Computed values

Within rev-vdW-DF2, ordered MgSn₀.₅Ge₀.₅N₂ (Pc, monoclinic) (remark: doubtful: it includes the strain energy of another functional's geometry) is found to have a ΔH_mix relative to MgGeN₂ (Pna21) and MgSnN₂ (Pna21) of 4.685 meV atom⁻¹.